Simulation summary

When a 2D form of BiScSe2Te is calculated with GGA-PBE (remark: doubtful), the valence band maximum below the vacuum level is 5.19 eV.